Simulation summary

Compound & Symmetry & System & Method & Remark & Result \\
\hline
Hf$_{0.5}$Zr$_{0.5}$O$_{2}$ with the monoclinic P21/c structure, Ba acceptors on 3.12% of the cation sublattice, O-site vacancies (1.56%) providing charge compensation & - & clamped to the polar phase's (111) plane at +1% biaxial strain, in its own lowest orientation, one quasi-random Zr16Hf15BaO63 cell & DFT-PBEsol & not checked against measurements & energy relative to the polar o-phase (Pca2_1) film 20.4 meV per formula unit \\
amorphous InGaZnO$_{4}$ quenched at 3 K/ps & - & O atom (neighbours Ga at 1.82 Å (which has 4 O), Zn at 1.94 Å (4 O), In at 2.07 Å (5 O)), defect-free, quenched sample 6, 1 eV broadening, energy scale calibrated to ZnO's measured peak & LAK with a full core hole on r²SCAN geometries & not checked against measurements; a learned potential made the glass & O K-edge XAS peak cross-section (1st of 3 peaks) 0.99 Mb; O K-edge XAS peak cross-section (peak 2 of 3) 0.83 Mb; σ$_{abs}$ at the 3rd of 3 O K-edge peaks 0.37 Mb \\
zinc blende aluminum antimonide & - & copper substituting for aluminum ($\mathrm{Cu_{Al}}$) & DD-RSH-CAM & spin-orbit coupling matters here, and is left out; may be too deep; less sure for a partly filled d or f shell; this method missed its lab check & (1-/2-) double acceptor level above the valence band 0.66 eV; (1-/2-) double acceptor level below the conduction band 1.13 eV \\
HfZrO4 & Cmmm & interstitial Co & DFT (r2SCAN) & this charge state isn't settled & Bader charge on Co for defect charge state q = +2 1.27 e \\
4H-SiC & P63mc & Ti on Si's site next to interstitial O, 4H polytype, charge -2, on the Si site with 4 C at 1.88 to 1.89 Å & DFT (r2SCAN) & - & average partial charge from Bader analysis of 3 carbon atoms 2.0 Å away from the defect center -2.51 e; average partial charge from Bader analysis of 3 silicon atoms 2.3 Å away from the defect center 2.80 e; average partial charge from Bader analysis of 2 carbon atoms 2.9 Å away from the defect center -2.70 e; Bader charge of one C atom 3.0 Å from the defect center (lower value of the 2 types at that distance) -2.70 e; Bader charge on a single C atom at 3.0 Å from the defect centre, the higher of 2 distinct values there -2.63 e; average partial charge from Bader analysis of 2 silicon atoms 3.3 Å away from the defect center 2.74 e \\
hydroxylated m-ZrO$_{2}$(001) with 7.5 bridging OH/nm² & - & band of the symmetric C-H stretch of CH3 bonded to Si (3 modes per cell) at the reacting site after the step O-H* + SiMe3(NMe2) → O-SiMe3* + HNMe2, 1.1 nm² cell & DFT-PBEsol & such values missed their lab check in r2SCAN+rVV10; the product may have lower forms & intensity-weighted mean harmonic frequency 2942 cm⁻¹ \\
monoclinic HfO2 & P21/c & Se on O's site, charge +3, spin 1/2, on the O site with 3 Hf at a mean 2.08 Å, about C1 symmetry, nucleus: O with 3 Hf at 2.07 to 2.16 Å, 2.53 Å from the atom with the most spin & hybrid DFT (HSE06) & this charge is never the stable one & Fermi contact hyperfine coupling a$_{iso}$ of ¹⁷O -36.8 MHz; ¹⁷O anisotropic HFCC A$_{aniso}$ (A∥ = A$_{iso}$ + 2A_aniso) -18.2 MHz; ¹⁷O NQCC 1.63 MHz; asymmetry parameter η 0.75; ∫(ρ↑ − ρ↓) dV over the atom's Voronoi cell 0.113 electrons; N$_{s}$↑ − N$_{s}$↓ in the atom's PAW sphere 0.005 electrons \\
inward diffusion of F at the Co/Si-terminated CoSi2(110) surface & - & the most weakly bound atom of an adsorbed layer of 9.9 F atoms/nm² (8 per cell), with the others left on the surface, from its most stable site on the surface to that up to 2.15 Å deep & RPBE + harmonic transition-state theory on rescaled rev-vdW-DF2 geometries and vibrations & not checked against measurements; the shallow and deep sites lie at nearly one depth; the layer reconstructs the surface, and other reconstructions may be lower; metastable, as a structure with a displaced host atom lies lower; the saddle leads to a state with another adatom moved & base-10 logarithm of the rate constant in s⁻¹ at 200 °C -24.2; base-10 logarithm of the rate constant in s⁻¹ at 300 °C -17.9; base-10 logarithm of the rate constant in s⁻¹ at 400 °C -13.4 \\
cubic gold & Fm$\bar{3}$m, #225 & vacancy-mediated migration of molybdenum, on Au's site, paired with a vacancy of Au & DFT (r2SCAN) & - & Bader charge on Mo in the most stable configuration 1.10 e; m_Mo, lowest-energy state 2.44 μ_B; relaxation volume Ω$_{rel}$ of the lowest-energy state -6.3 Å^3; shortest Mo–Au interatomic distance in the most stable configuration 2.87 angstrom \\
amorphous In-Ga-Zn oxide (In:Ga:Zn = 5:1:3) & - & O atom (bonded to 2 In and 1 Zn; 3.90 Å from the defect) at an O vacancy (charge 0; the missing O was bonded to 4 In; nearest metals In at 1.8 Å, In at 1.9 Å, In at 1.9 Å, In at 3.6 Å and In at 3.7 Å) & DFT (r2SCAN) & such values missed their lab check; a learned potential made the glass & nuclear quadrupole coupling constant C_Q of ¹⁷O 3.85 MHz; electric field gradient asymmetry parameter 0.31 \\
orthorhombic ordered Mg$_{0.5}$Zn$_{0.5}$O & Pmc2$_{1}$, #26 & phosphorus substituting for magnesium ($\mathrm{P_{Mg}}$), an ordered alloy & DFT (r2SCAN) & - & nearest-neighbour distance d$_{NN}$ of P (neighbour: O), charge +3 1.56 angstrom; displacement of P from the lattice site in charge state +3 0.06 angstrom; nearest-neighbour distance d$_{NN}$ of P (neighbour: O), charge +1 1.64 angstrom; displacement of P from the lattice site in charge state +1 0.09 angstrom \\
cubic molybdenum & Im$\bar{3}$m, #229 & cleavage fracture on a (100) plane decorated with Se_Mo substitutional defects, 2.52 Se per nm² or 1 per 4 primitive cells of the plane, neutral cell, cut between atomic planes 1.58 Å apart & PBEsol on rescaled r²SCAN geometries & the same calculation in r2SCAN missed its lab check; may be of another magnetic state & relaxed ΔW$_{sep}$ per Se atom (bulk-to-surface E$_{seg}$, negative if embrittling) -2.86 eV; relative shift of the relaxed separation work from the pure-crystal value -16.5 % \\
SiH2Cl2 adsorbed on Si(100)-(2×1), with one Br on each dimer atom & - & coverage 0.85 per nm², intact & r²SCAN+rVV10 & - & adsorbate charge state from Bader charge analysis (net charge, electron gain negative) -0.01 e; adsorbate-induced shift of the vacuum level 0.05 eV \\
the reaction H2O* → OH* + H* on Rh(211) precovered with 2.8 CH2CHCH2 per nm² & - & 1.07 nm² cell & harmonic transition-state theory on r²SCAN+rVV10//rev-vdW-DF2 & the same calculation in rev-vdW-DF2 missed its lab check on clean surfaces' barriers; any barrier to entering the layer is left out; the slab's lower magnetic state isn't used & log₁₀ of the reaction probability per gas-surface collision at 300 °C, without blocking by the layer -3.1 \\
NbSi2 & P6222 & C40 structure, in tension along [2-1-10], other stresses relaxed & DFT (r2SCAN) & - & transverse strain ε_[0001] under an applied tensile strain of 1% -0.2 %; transverse strain ε_[0001] under an applied tensile strain of 2.5% -0.4 %; transverse strain ε_[0001] under an applied tensile strain of 5% -0.8 %; transverse strain ε_[0001] under an applied tensile strain of 7.5% -1.1 %; transverse strain ε_[0001] under an applied tensile strain of 10% -1.4 %; transverse strain ε_[0001] under an applied tensile strain of 12.5% -1.8 % \\
zinc blende indium phosphide & - & bismuth substituting for indium ($\mathrm{Bi_{In}}$), net spin 0 μB at charge +2 and 1 μB at charge +1 & hybrid DFT (HSE06) & such barriers missed their lab check, and real ones can be far lower & E$_{b}$ (Marcus), electron capture, q = +2 0.91 eV; classical activation energy for hole capture at charge +1, from the CC diagram 0.02 eV; Marcus hole-capture barrier, q = +1 0.01 eV \\
amorphous Ga-Zn oxide (Ga:Zn = 1:1) & - & O atom (bonded to 1 Ga and 2 Zn; 3.74 Å from the defect) at an O vacancy holding one H (charge +1; as H on metal; the missing O was bonded to 1 Ga and 2 Zn; nearest metals Zn at 1.6 Å, Zn at 1.9 Å, Ga at 2.8 Å, Ga at 3.2 Å and Ga at 3.4 Å) & HSE06 on r²SCAN geometries & such values missed their lab check; a learned potential made the glass; includes a lasting rearrangement of the glass & nuclear quadrupole coupling constant C_Q of ¹⁷O 4.45 MHz \\
HCOOH* decomposition to HCOO* + H* over Ru(10$\bar{1}$5) in the presence of coadsorbed ethylcyclopentadienyl (EtCp) at 1.8 nm⁻² & - & 1.69 nm² cell & optB88-vdW//rev-vdW-DF2 & the same calculation in rev-vdW-DF2 missed its lab check on clean surfaces' barriers; the clean surface's cell may differ in width & transition-state destabilisation relative to the clean surface, both energies referenced to the gas (positive = less stable) -0.06 eV \\
gaseous Fe(C2Me2)(CO)4 & - & name: (2-butyne)tetracarbonyliron & ωB97M-V without VV10//ωB97X-D3(BJ) & not checked against measurements & average static electronic dipole polarizability 20.2 Å^3 \\
aqueous oxidation of the Si-B bond of SiH2(OH)-BH3⁻ (a cluster model of boron-doped silicon) by peracetic acid with HF & - & 3 further explicit waters, etchant at 1 mol/L, its parts already together, one-step oxidation & ωB97M-V/C-PCM//B3LYP-D4 & this method missed its lab check & ΔG of the reactant complex vs. separated reactants (25 °C) 12.4 kJ/mol; ΔG$_{TS}$ vs. isolated reactants (Si–O + B–O formation, Si–B + O–O scission, T = 25 °C) 94.1 kJ/mol; product-complex free energy at 25 °C, referenced to the free reactants -485.5 kJ/mol \\
zinc blende gallium antimonide & - & barium substituting for gallium ($\mathrm{Ba_{Ga}}$) & r²SCAN+rVV10 & - & Bader charge on Ba for defect charge state q = +1 1.23 e; Bader charge on Ba for defect charge state q = 0 1.23 e; Bader charge on Ba for defect charge state q = -1 1.22 e \\
amorphous indium gallium zinc oxide with an atomic ratio of In:Ga:Zn = 3:2:1 & - & In atom (bonded to 7 O; to 6 O without the defect; 1.92 Å from the defect) at an O vacancy with one H 6.8 Å away (charge +1; as H on metal; the missing O was bonded to 2 In, 1 Ga and 1 Zn; the metals nearest to the vacant site are Zn at 1.9 Å, In at 1.9 Å, Ga at 2.3 Å, In at 2.5 Å and In at 3.4 Å) & DFT (r2SCAN) & such values missed their lab check, which had only other elements; a learned potential made the glass; includes a lasting rearrangement of the glass & ¹¹⁵In quadrupole coupling C_Q (eQV_zz/h) 102 MHz; electric field gradient asymmetry parameter 0.86 \\
Ni(CH3CH(CH3)NC(CH3)NC(CH3)CH3)(iPr-amd) adsorbed on Al-terminated Ni2Al3(10-11) & - & iPr-amd: N,N'-diisopropylacetamidinate & rev-vdW-DF2 & this method missed its lab check; some starts fell apart, so it may be short-lived & energy of formation from Ni(s), CH$_{4}$(g), NH$_{3}$(g) and H$_{2}$(g) 10.15 eV \\
hydroxylated (010) face of beta-Ga$_{2}$O$_{3}$ bearing 5.8 terminal and 5.8 bridging OH groups per square nanometer & - & surface Ga atom (bonded to 5 O, and to Br of the adsorbate; 1.7 Å below the adsorbate-free surface's top heavy atom) beside reacted HBr (split into Br (on Ga) and H (on O)), coverage 0.73 per nm² & r²SCAN on r²SCAN+rVV10 geometries & other products may be lower & ground-state partial charge on Ga from Bader analysis 1.93 e; Bader charge of Ga with the core hole (hole charge included) 2.28 e \\
bare Ge(100) slab with p(2×2) dimer buckling & - & C atom (in C6H18HfN3; bonded to 3 H and N; C-N 1.46 Å; one of 4 alike) of the adsorbed product of the step Hf(NMe2)3* → Hf(NMe2)2* + NMe2* (earlier: Hf(NMe2)4 dissociates at its bond to NMe2), coverage 0.78 per nm² & r²SCAN+rVV10 & the product may have lower forms & length of the shortest carbon–hydrogen bond 1.09 angstrom; longest C–H bond length 1.10 angstrom; height relative to the topmost heavy atom of the surface before adsorption 2.2 angstrom \\
the third transition state in the aqueous cleavage of the Ge-Si bond of GeH(OH)2-SiH3 (a cluster model of SiGe) by water (helped by NH3) & - & 3 further explicit waters, etchant at 1 mol/L, associative path; at this point: H transfer & B3LYP-D4/C-PCM & - & Ge–Si distance to the leaving group 4.169 angstrom; magnitude of the imaginary vibrational frequency 1133 cm⁻¹ \\
GaN(0001), with three Cl for every four top Ga atoms & - & reaction Ga* + Cl* + Htfac(g) → Ga(tfac)* + HCl(g) (tfac = trifluoroacetylacetonate) at a top Ga atom (originally bonded to 3 N and 2 Cl), 1.05 nm² cell & RPBE//r²SCAN+rVV10 & not checked against measurements; the polar slab has an unscreened field & ligand-uptake reaction energy 1.64 eV \\
Ia-3 phase of In$_{2}$O$_{3}$ with arsenic incorporated at 3.12% of its indium sites (9.5×10²⁰ dopants per cm³) & - & periodic array of neutral dopants, site beside 6 O, at the undoped r2SCAN lattice, site symmetry 1, no spin-orbit coupling & LAK on r²SCAN geometries & not checked against measurements; another form is close in energy, and other methods may prefer it & energy shift upon doping of the lowest component of the split valence band maximum -0.289 eV; spectral weight of the lowest sublevel of the split valence band edge 10 %; energy of the second-lowest VBM-derived level in the doped crystal relative to the undoped VBM -0.114 eV; spectral weight carried by the second-lowest component of the split valence band maximum 21 %; doping shift of the third-lowest level of the split valence-band edge -0.029 eV; weight of the third-lowest level split from the VBM 8 % \\
monolayer MgCl$_{2}$ on monolayer PtS$_{2}$ (parallel, AbC AbC stacking) & - & sites lettered from the bottom, anions in capitals, strained to a common lattice & r²SCAN+rVV10 & not checked against measurements & E$_{VBM}$ − E$_{vac}$ (top-side vacuum, k at 0.25 of Γ→K) -6.463 eV; layer-projected weight of the valence band maximum (VBM) on layer 1 from the bottom 98 %; layer-projected weight of the valence band maximum (VBM) on layer 2 from the bottom 2 %; CBM energy vs. the upper vacuum level (at 0.46 of Γ→M) -4.473 eV; fraction of the CBM probability density in layer 1 from the bottom 99 %; fraction of the CBM probability density in layer 2 from the bottom 1 % \\
amorphous In-Ga-Zn oxide (In:Ga:Zn = 2:1:2) & - & Zn atom (neighbours O at 1.94, 1.98, 2.04 and 2.18 Å; nearest metal In at 3.04 Å; 2.11 Å from the defect) at an O vacancy (charge +2; the missing O was bonded to 2 In, 1 Ga and 1 Zn; nearest metals Ga at 1.6 Å, Zn at 2.1 Å, In at 2.6 Å, In at 2.8 Å and Zn at 3.4 Å) & HSE06 on r²SCAN geometries & such values missed their lab check; a learned potential made the glass; the sign means little, as η is near 1 & C_Q(⁶⁷Zn) -18.9 MHz; electric field gradient asymmetry parameter 0.93 \\
Si0.5Ge0.5(100)-(2×1), with one H on each dimer atom, then modified (added O: 3.3 per nm²) & - & recoil ejection of SiH from the surface, kick along the outward normal to the group SiH as a whole, which has 1 Si-Ge and 2 Si-O bonds to the surface and whose Si lies 1.36 Å below the highest atom, 1.22 nm² cell at 0 K & DFT (r2SCAN) & not checked against measurements & unrelaxed removal energy of neutral SiH (all atoms fixed) 10.91 eV \\
amorphous indium-zinc oxide (1:1 In:Zn) & - & In atom (bonded to 6 O; 3.35 Å from the defect) at an O vacancy with one H 2.2 Å away (charge -1; as H on metal; the missing O was bonded to 2 In and 1 Zn; the metals nearest to the vacant site are In at 1.6 Å, In at 1.8 Å, Zn at 2.3 Å, In at 3.2 Å and In at 3.3 Å) & HSE06 on r²SCAN geometries & such values missed their lab check, which had only other elements; a learned potential made the glass; the structure isn't a minimum in HSE06; it may ionize in a larger cell; metals trap two of the electrons, and in HSE06 such forms are almost never as stable as charge +1 & ¹¹⁵In quadrupole coupling C_Q (eQV_zz/h) -171 MHz \\